1. YMnSi (P4/nmm): LDA DOS within ~0.2 eV of EF 0.763 states/eV per atom, spin polarization near EF -39.59 %, highest spin moment of any atom 2.183 Bohr magnetons
2. PbMnPAs (P3m1, #156): LDA DOS within ~0.2 eV of EF 0.754 states/eV per atom, Fermi velocity averaged over the Fermi surface 3.760 10⁵ m/s